Ca4SiN4 in P21/c by DFT (r2SCAN) -> density of states effective mass for electrons 0.55 m₀, effective density of states in the conduction band at room temperature 1e+19 cm^-3, energy of the next conduction band above the lowest one 0.76 eV, hole mass 5.5 m₀, hole density-of-states effective mass 4.9 m₀, VB effective density of states at room temperature 2.8e+20 cm^-3
ZnBe2Te3 in Cc by DFT (r2SCAN) -> density of states effective mass for electrons 0.87 m₀, effective density of states in the conduction band at room temperature 2e+19 cm^-3, energy of the next conduction band above the lowest one 0.20 eV, hole mass 0.47 m₀, hole density-of-states effective mass 1.1 m₀, VB effective density of states at room temperature 2.8e+19 cm^-3
Ba4PaRu3O12 in Cm by DFT (r2SCAN) -> density of states effective mass for electrons 8.5 m₀, effective density of states in the conduction band at room temperature 6.3e+20 cm^-3, spacing of the two lowest conduction bands in the spin channel of the CBM 0.05 eV, hole mass 5.2 m₀, hole density-of-states effective mass 6.1 m₀, VB effective density of states at room temperature 3.8e+20 cm^-3
C$_7$H$_{12}$N$_4$O$_3$S in P2$_1$ by r2SCAN+rVV10 -> density of states effective mass for electrons 2.9 m₀, effective density of states in the conduction band at room temperature 1.2e+20 cm^-3, energy of the next conduction band above the lowest one 0.34 eV, hole mass 10 m₀, hole density-of-states effective mass 6.5 m₀, VB effective density of states at room temperature 4.1e+20 cm^-3
Bi2 Dy1 S6 Tl3 in C2/m by r2SCAN+rVV10 -> density of states effective mass for electrons 0.39 m₀, effective density of states in the conduction band at room temperature 6.1e+18 cm^-3, energy of the next conduction band above the lowest one 0.95 eV, hole mass 0.83 m₀, hole density-of-states effective mass 0.88 m₀, VB effective density of states at room temperature 2.1e+19 cm^-3
Ca1 Mg1 Se2 in R3m by DFT (r2SCAN) -> density of states effective mass for electrons 3.5 m₀, effective density of states in the conduction band at room temperature 1.7e+20 cm^-3, energy of the next conduction band above the lowest one 1.55 eV, hole mass 0.53 m₀, hole density-of-states effective mass 1.5 m₀, VB effective density of states at room temperature 4.7e+19 cm^-3
Cu2 F9 Pb1 Tl3 in C2/m by DFT (r2SCAN) -> density of states effective mass for electrons 10 m₀, effective density of states in the conduction band at room temperature 8.3e+20 cm^-3, spacing of the two lowest conduction bands in the spin channel of the CBM 0.25 eV, hole mass 7.6 m₀, hole density-of-states effective mass 9.5 m₀, VB effective density of states at room temperature 7.4e+20 cm^-3
Na7O2At3 in I4/mmm by DFT (r2SCAN) -> density of states effective mass for electrons 0.23 m₀, effective density of states in the conduction band at room temperature 2.8e+18 cm^-3, energy of the next conduction band above the lowest one 1.38 eV, hole mass 6.1 m₀, hole density-of-states effective mass 7.4 m₀, VB effective density of states at room temperature 5e+20 cm^-3
I1 In2 O8 Y1 in Cmmm by DFT (r2SCAN) -> density of states effective mass for electrons 0.33 m₀, effective density of states in the conduction band at room temperature 4.8e+18 cm^-3, energy of the next conduction band above the lowest one 3.86 eV, hole mass 0.88 m₀, hole density-of-states effective mass 5.8 m₀, VB effective density of states at room temperature 3.5e+20 cm^-3
ordered In$_{1.5}$Al$_{0.5}$F$_3$ in Fm$\bar{3}$m by DFT (r2SCAN) -> density of states effective mass for electrons 1.7 m₀, effective density of states in the conduction band at room temperature 5.7e+19 cm^-3, energy of the next conduction band above the lowest one 0.84 eV, hole mass 8.7 m₀, hole density-of-states effective mass 8.3 m₀, VB effective density of states at room temperature 6e+20 cm^-3
O12 P4 Sn1 Zn1 in C2/c by DFT (r2SCAN) -> density of states effective mass for electrons 2.7 m₀, effective density of states in the conduction band at room temperature 1.1e+20 cm^-3, energy of the next conduction band above the lowest one 0.12 eV, hole mass 9.4 m₀, hole density-of-states effective mass 7.4 m₀, VB effective density of states at room temperature 5e+20 cm^-3
Li2MgTeSe4 in Imma by DFT (r2SCAN) -> density of states effective mass for electrons 0.40 m₀, effective density of states in the conduction band at room temperature 6.3e+18 cm^-3, energy of the next conduction band above the lowest one 0.57 eV, hole mass 0.43 m₀, hole density-of-states effective mass 0.81 m₀, VB effective density of states at room temperature 1.8e+19 cm^-3
O6 Ta2 V1 in P$\bar{3}$1m by r2SCAN+U -> density of states effective mass for electrons 17 m₀, effective density of states in the conduction band at room temperature 1.7e+21 cm^-3, spacing of the two lowest conduction bands in the spin channel of the CBM 0.00 eV, hole density-of-states effective mass 41 m₀, VB effective density of states at room temperature 6.6e+21 cm^-3, splitting between the top valence band and the next same-spin band 0.00 eV
B2 Ce3 Cl3 O6 in P6$_3$/m by r2SCAN+U -> density of states effective mass for electrons 23 m₀, effective density of states in the conduction band at room temperature 2.8e+21 cm^-3, spacing of the two lowest conduction bands in the spin channel of the CBM 0.00 eV, energy separation to the opposite-spin conduction band minimum 0.81 eV, hole density-of-states effective mass 31 m₀, VB effective density of states at room temperature 4.2e+21 cm^-3
Ag1 Cl8 Li2 Pu1 in P$\bar{1}$ by r2SCAN+rVV10 -> density of states effective mass for electrons 7.6 m₀, effective density of states in the conduction band at room temperature 5.3e+20 cm^-3, spacing of the two lowest conduction bands in the spin channel of the CBM 0.21 eV, hole mass 2.5 m₀, hole density-of-states effective mass 4.9 m₀, VB effective density of states at room temperature 2.7e+20 cm^-3
Al1 Co1 Ga1 O4 in P4$_1$22 by r2SCAN+U -> density of states effective mass for electrons 0.36 m₀, effective density of states in the conduction band at room temperature 5.4e+18 cm^-3, spacing of the two lowest conduction bands in the spin channel of the CBM 0.61 eV, hole mass 2.8 m₀, hole density-of-states effective mass 4.3 m₀, VB effective density of states at room temperature 2.2e+20 cm^-3
Cu1 F6 Ni1 Zn1 in P4$_2$nm by r2SCAN+U -> density of states effective mass for electrons 6.4 m₀, effective density of states in the conduction band at room temperature 4e+20 cm^-3, spacing of the two lowest conduction bands in the spin channel of the CBM 0.00 eV, energy separation to the opposite-spin conduction band minimum 2.56 eV, hole density-of-states effective mass 25 m₀, VB effective density of states at room temperature 3.1e+21 cm^-3
Cl5 F1 Rb2 Ru1 in I4mm by r2SCAN+rVV10 -> density of states effective mass for electrons 19 m₀, effective density of states in the conduction band at room temperature 2.1e+21 cm^-3, spacing of the two lowest conduction bands in the spin channel of the CBM 0.00 eV, hole mass 2.9 m₀, hole density-of-states effective mass 4.1 m₀, VB effective density of states at room temperature 2e+20 cm^-3
Tl2BiInBr6 in R3 by r2SCAN+rVV10 -> density of states effective mass for electrons 5.1 m₀, effective density of states in the conduction band at room temperature 2.9e+20 cm^-3, energy of the next conduction band above the lowest one 0.11 eV, hole mass 0.70 m₀, hole density-of-states effective mass 0.66 m₀, VB effective density of states at room temperature 1.3e+19 cm^-3
Cd2 Te3 Zn1 in Cc by r2SCAN+rVV10 -> density of states effective mass for electrons 0.10 m₀, effective density of states in the conduction band at room temperature 8e+17 cm^-3, energy of the next conduction band above the lowest one 0.72 eV, hole mass 0.56 m₀, hole density-of-states effective mass 1.4 m₀, VB effective density of states at room temperature 4.1e+19 cm^-3
Na2HoTmSe4 in P2/m by r2SCAN+rVV10 -> density of states effective mass for electrons 1.1 m₀, effective density of states in the conduction band at room temperature 3.1e+19 cm^-3, energy of the next conduction band above the lowest one 0.01 eV, hole mass 0.71 m₀, hole density-of-states effective mass 1.4 m₀, VB effective density of states at room temperature 4.3e+19 cm^-3
Bi2 Ca1 Mn2 in P$\bar{3}$m1 by r2SCAN+rVV10 -> density of states effective mass for electrons 3.0 m₀, effective density of states in the conduction band at room temperature 1.3e+20 cm^-3, spacing of the two lowest conduction bands in the spin channel of the CBM 0.54 eV, hole mass 0.39 m₀, hole density-of-states effective mass 0.74 m₀, VB effective density of states at room temperature 1.6e+19 cm^-3
Li1 O6 Os1 Y2 in P2$_1$/c by DFT (r2SCAN) -> density of states effective mass for electrons 4.7 m₀, effective density of states in the conduction band at room temperature 2.6e+20 cm^-3, spacing of the two lowest conduction bands in the spin channel of the CBM 0.02 eV, hole mass 3.2 m₀, hole density-of-states effective mass 3.1 m₀, VB effective density of states at room temperature 1.4e+20 cm^-3
Cl4 Cs1 Tl1 Zn1 in P2$_1$/m by r2SCAN+rVV10 -> density of states effective mass for electrons 1.7 m₀, effective density of states in the conduction band at room temperature 5.4e+19 cm^-3, energy of the next conduction band above the lowest one 0.19 eV, hole mass 1.5 m₀, hole density-of-states effective mass 2.3 m₀, VB effective density of states at room temperature 8.6e+19 cm^-3
Ag1 Rb1 Se4 in P2$_1$2$_1$2$_1$ by r2SCAN+rVV10 -> density of states effective mass for electrons 1.6 m₀, effective density of states in the conduction band at room temperature 5e+19 cm^-3, energy of the next conduction band above the lowest one 0.00 eV, hole mass 2.3 m₀, hole density-of-states effective mass 4.9 m₀, VB effective density of states at room temperature 2.7e+20 cm^-3
Pu3 Rb4 Sc1 Se8 in R$\bar{3}$m by r2SCAN+rVV10 -> density of states effective mass for electrons 19 m₀, effective density of states in the conduction band at room temperature 2e+21 cm^-3, spacing of the two lowest conduction bands in the spin channel of the CBM 0.00 eV, energy separation to the opposite-spin conduction band minimum 0.57 eV, hole density-of-states effective mass 14 m₀, VB effective density of states at room temperature 1.3e+21 cm^-3
C$_{12}$H$_{21}$ClN$_2$O in P$\bar{1}$ by r2SCAN+rVV10 -> density of states effective mass for electrons 9.9 m₀, effective density of states in the conduction band at room temperature 7.8e+20 cm^-3, energy of the next conduction band above the lowest one 0.03 eV, hole mass 30 m₀, hole density-of-states effective mass 16 m₀, VB effective density of states at room temperature 1.5e+21 cm^-3
Ca1 Cl9 Rb3 Sn2 in P$\bar{3}$m1 by r2SCAN+rVV10 -> density of states effective mass for electrons 0.64 m₀, effective density of states in the conduction band at room temperature 1.3e+19 cm^-3, energy of the next conduction band above the lowest one 0.08 eV, hole mass 0.58 m₀, hole density-of-states effective mass 0.54 m₀, VB effective density of states at room temperature 1e+19 cm^-3
Ba1 F6 Sr1 Zn1 in P$\bar{3}$1c by DFT (r2SCAN) -> density of states effective mass for electrons 0.54 m₀, effective density of states in the conduction band at room temperature 1e+19 cm^-3, energy of the next conduction band above the lowest one 1.27 eV, hole mass 9.0 m₀, hole density-of-states effective mass 18 m₀, VB effective density of states at room temperature 1.9e+21 cm^-3
Cu1 Sc1 Te5 Y2 in Cmc2$_1$ by r2SCAN+rVV10 -> density of states effective mass for electrons 0.44 m₀, effective density of states in the conduction band at room temperature 7.4e+18 cm^-3, energy of the next conduction band above the lowest one 0.56 eV, hole mass 0.43 m₀, hole density-of-states effective mass 0.56 m₀, VB effective density of states at room temperature 1e+19 cm^-3
C$_7$H$_{19}$IN$_2$ in P2$_1$ by r2SCAN+rVV10 -> density of states effective mass for electrons 3.5 m₀, effective density of states in the conduction band at room temperature 1.7e+20 cm^-3, energy of the next conduction band above the lowest one 0.00 eV, hole mass 7.3 m₀, hole density-of-states effective mass 9.1 m₀, VB effective density of states at room temperature 6.9e+20 cm^-3
K1 O3 Rb1 Sn1 in C2/c by DFT (r2SCAN) -> density of states effective mass for electrons 0.44 m₀, effective density of states in the conduction band at room temperature 7.2e+18 cm^-3, energy of the next conduction band above the lowest one 2.89 eV, hole mass 4.5 m₀, hole density-of-states effective mass 9.0 m₀, VB effective density of states at room temperature 6.8e+20 cm^-3